Computed values

Calculations on KVBr4 (No. 2) with r2SCAN+U+rVV10 shifted to the HSE06 gap yield a calculated optical absorption onset relative to Eg of 0.06 eV, a lowest photon energy with direct absorption coefficient α_dir ≥ 10 μm⁻¹ of 3.34 eV, a direct-transition absorption coefficient α(589 nm) of 0.00 per μm and an ideal solar conversion efficiency of a 0.5 micron thick PV cell without phonon-assisted absorption of 12.3 %.